compound, space group, functional, remark, result
TcK2Br2Cl4, "C2/m, No. 12", r2SCAN+rVV10, -, average Bader charge of K 0.88 e; average Bader charge of Tc 1.62 e; average Bader charge of Br -0.51 e; average Bader charge of Cl -0.59 e
PtPdNa2O4, "P2/m, No. 10", DFT-HSE06, -, "theoretical smallest direct band-gap energy E_g,dir 3.05 eV; theoretical E_g^SOC 2.76 eV; theoretical direct band gap with SOC 3.04 eV"
SnRuMg, "P4/nmm, No. 129", DFT-r2SCAN, -, mean atoms-in-molecules (AIM) basin volume for Mg 6.7 Å³; mean atoms-in-molecules (AIM) basin volume for Ru 22.3 Å³; mean atoms-in-molecules (AIM) basin volume for Sn 30.6 Å³
C12H8P8, P-1, r2SCAN+rVV10, -, mean atoms-in-molecules (AIM) basin volume for C 11.7 Å³; mean atoms-in-molecules (AIM) basin volume for H 7.0 Å³; mean atoms-in-molecules (AIM) basin volume for P 22.3 Å³
NpAgLi2O6, "C2/m, No. 12", r2SCAN shifted to the HSE06 gap, "Its Ag is formally divalent, but has no moment here. Opposed spins weren't tried, and may lie lower and have a far wider gap, so this state and its values may be false", refractive index for 589 nm light polarised at an angle of 34° to the a-axis 2.31; index of refraction along b at a wavelength of 589 nm 2.90; 589 nm refractive index for polarization 10° off the c-axis 2.98
FeY3Sr, "Pm-3m, No. 221", DFT-r2SCAN, -, net spin moment 0.02 μB/atom
BaIn2Bi, P4/mmm, r2SCAN+rVV10, -, reflectance at a wavelength of 450 nm 67 %; reflectance at a wavelength of 550 nm 67 %; reflectance at a wavelength of 633 nm 69 %; reflectance at a wavelength of 650 nm 69 %
Ag4Au3Ga, Immm, DFT-r2SCAN, -, density of electronic states at ε_F 0.28 per eV per atom
FeTi4, "I4/mmm, No. 139", r2SCAN + spin-orbit coupling, -, MAE density 0.0063 MJ/m³; magnetocrystalline energy 0.0015 meV per magnetic atom
Ag2Pd6Ge, "P-62m, No. 189", DFT-r2SCAN, -, Ge 4p orbital occupancy per atom 2.5; band center ε_4p − E_F of occupied Ge states -4.81 eV
Al4PtCoY2, "Amm2, No. 38", DFT-r2SCAN, -, reflectance at a wavelength of 450 nm 52 %; reflectance at a wavelength of 550 nm 54 %; reflectance at a wavelength of 633 nm 54 %; reflectance at a wavelength of 650 nm 55 %
InZr4N2, "Cmcm, No. 63", DFT-r2SCAN, -, 400–700 nm absorption cross section per volume of a sphere in water in the small-particle limit 17 μm²/μm³; 700–1350 nm absorption cross section per volume of a sphere in water in the small-particle limit 5.7 μm²/μm³
Sc4SnS2, Cmcm, DFT-r2SCAN, -, reflectance at a wavelength of 450 nm 42 %; reflectance at a wavelength of 550 nm 41 %; reflectance at a wavelength of 633 nm 46 %; reflectance at a wavelength of 650 nm 46 %
Y2ScAs2, P4/mbm, DFT-r2SCAN, -, stiffness coefficient c11 137 GPa; stiffness coefficient c12 59.8 GPa; stiffness coefficient c13 49.3 GPa; stiffness coefficient c33 156 GPa; stiffness coefficient c44 57.2 GPa; stiffness coefficient c66 55.7 GPa
Na6FeBr2Cl6, Fm-3m, r2SCAN+U+rVV10, -, shortest Fe–Cl distance 2.53 angstrom; shortest Na–Br distance 2.82 angstrom
AuLa4GeN, "Cmcm, No. 63", DFT-r2SCAN, -, Fermi-level density of states g(E_F) in the presence of SOC 0.18 per eV per atom
Ca3Y3ScSe8, R-3m, r2SCAN+rVV10, -, volume 25.5 Å3/atom
K2TeSe4, "C2/m, No. 12", r2SCAN+rVV10, -, n-type DOS effective mass 1.3 m₀; effective DOS N_c (T = 300 K) 3.6e+19 per cm³; energy distance from the lowest conduction band to the next 0.63 eV; m_h* 0.55 m₀; density of states effective mass of holes 0.68 m₀; N_V (300 K) 1.4e+19 per cm³
La3Cu4Al4, I-43m, DFT-r2SCAN, -, volume 20.7 Å3/atom
Ag5ZnSn, P4/mmm, DFT-r2SCAN, -, reflectance at a wavelength of 450 nm 48 %; reflectance at a wavelength of 550 nm 80 %; reflectance at a wavelength of 633 nm 84 %; reflectance at a wavelength of 650 nm 85 %
Ru3Ba6O14, "P3, No. 143", DFT-HSE06, -, conduction-band effective mass 24.00 m₀
RbKOHBr, "P2_1/m, No. 11", r2SCAN+rVV10 shifted to the HSE06 gap, -, "photon energy hν at the 1 per micron onset of direct absorption 5.25 eV; theoretical absorption edge offset above E_g 0.14 eV; photon energy hν at the 10 per micron onset of direct absorption 6.65 eV; linear absorption coefficient (direct transitions, 589 nm) 0.00 per μm; ideal PCE at 0.5 μm absorber thickness (direct transitions only) 0.0 %"
SrAcAgTe3, P21/m, r2SCAN+rVV10, -, principal EFG component V_zz at the Ac site -3.91 ×10²¹ V/m²; η_Q(Ac) 0.55
Pd2RbS3, "R-3m, No. 166", DFT-HSE06, -, "theoretical smallest direct band-gap energy E_g,dir 1.85 eV; theoretical E_g^SOC 1.81 eV"